DFT results

Within transition-state theory on optB88-vdW//r²SCAN+rVV10, the reaction [C6H6N]* + GaMe3 → Me* + [C6H6N]GaMe2 (GaMe3 = trimethylgallium) at a full inhibitor layer of aniline (bound by aniline + OH* → C6H6N* + H2O; 4.2 per nm²) on a-HfO₂ with an OH site density of 6.7 sites/nm² (supercell area 1.19 nm², p_gas = 10 Pa) (remark: not checked against measurements; from a constrained structure, not a true saddle; one patch of a glass that a learned potential made; with estimated vibrations) is found to have a log10 k_fwd (k_fwd in s⁻¹, adsorbed reactant) at 250 °C of -9.1.
The reaction [C6H6N]* + NiCp2 → C5H5* + [C6H6N]Ni(C5H5) (NiCp2 = bis(cyclopentadienyl)nickel) at a full inhibitor layer of aniline (bound by aniline → C6H6N* + ½ H2; 4.5 per nm²) on clean (100)-oriented TiN surface (1.78 nm² supercell) was studied in optB88-vdW//r²SCAN+rVV10 (remark: not checked against measurements; a structure isn't fully relaxed; from a constrained structure, not a true saddle), where its ETS relative to the separated reactants equals 3.89 eV.
The reaction O-H* + MoO2Cl2 → O-MoO2Cl* + HCl at a full inhibitor layer of benzoic acid (bound by PhCOOH + OH* → C7H5O2* + H2O; 3.4 per nm²), less one molecule per cell, on a-SiO₂ with an OH site density of 4.1 sites/nm² (1.45 nm² supercell) was studied in HSE06-D3(BJ)//r²SCAN+rVV10 (remark: not checked against measurements; one patch of a glass that a learned potential made; the slab has a lower form), where its ETS relative to the separated reactants equals 0.07 eV, its ΔE‡ (from the adsorbed state) equals 1.14 eV, its reaction energy before product desorption, relative to the separated reactants equals -0.08 eV and its reaction energy between isolated reactants and isolated products equals -0.06 eV.
Within transition-state theory on optB88-vdW//r²SCAN+rVV10, the reaction C6H13F3NSi* → C3H4F3* + C3H9NSi* at a full inhibitor layer of (dimethylamino)dimethyl(3,3,3-trifluoropropyl)silane (bound by SiMe2(C2H4CF3)(NMe2) → SiC6H13NF3* + CH3*; 1.3 per nm²) on bare (110) face of tungsten (1.48 nm² supercell) (remark: r2SCAN+rVV10 missed its lab check on layers' densities and losses; the products may lie far above their lowest places; with estimated vibrations) is found to have a log10 of the rate constant of the reverse reaction in s⁻¹ at 250 °C of 7.6.